Calculated properties

Crystal; Case; Functional; Result
ThCr2Si2-type GdIr₂Si₂; +2% equibiaxial strain in (001), other strain components zero; MGGAC; "density of states within about 0.4 eV of the Fermi level 0.299 states/eV per atom; largest spin moment on one atom 6.886 μB"
L12 Ni₃In; -; SevenNet-0 (machine-learned potential); volume 13 Å³/atom